Ba3Ag2Sn2 [C2/m], (010) surface, 9.9 Å film by r²SCAN => work function 2.6 eV
MgZrNi<sub>2</sub>, slab model of the (010) surface, thickness t ≈ 10 Å (ordered-cell indices) by HSE12s => work function 3.8 eV
RhAl<sub>2</sub>(10-10) slab [P-62m, No. 189], film thickness 6.1 Å by HSE06 => work function 4.7 eV
HfTiNbPd(110) slab [P4mm, No. 99], film thickness 4.6 Å by PBEsol => work function 4.1 eV
In<sub>3</sub>Te(11-20) slab [R-3m, No. 166], film thickness 6.2 Å by LDA (remark: doubtful) => work function 4.2 eV
ScPd<sub>4</sub>Au<sub>3</sub>(100) slab [I4/mmm, No. 139], film thickness 10.2 Å by HSE06 => work function 4.7 eV
Y3RhPd2Sn3 [P-62m], (10-10) surface, 13.0 Å film by HSE06 (remark: doubtful) => work function 3.1 eV
Hf<sub>2</sub>Ti<sub>2</sub>VSe<sub>10</sub> [C2/m, No. 12], two-dimensional crystal, 2-layer by rVV10 => work function 5.6 eV
Sr<sub>3</sub>Zn<sub>2</sub>Sn<sub>2</sub>(100) slab [Immm, No. 71], film thickness 11.4 Å by BEEF-vdW => work function 3.4 eV
VRhSb [F-43m], (110) surface, 6.4 Å film by PBEsol => work function 4.5 eV
Co<sub>2</sub>Pd<sub>2</sub>Ni(11-20) slab [R3m, No. 160], film thickness 5.2 Å by PBEsol => work function 4.7 eV
BaSrCa<sub>2</sub>Sb<sub>2</sub>O(100) slab [I4mm, No. 107], film thickness 7.2 Å by r²SCAN => work function 3.2 eV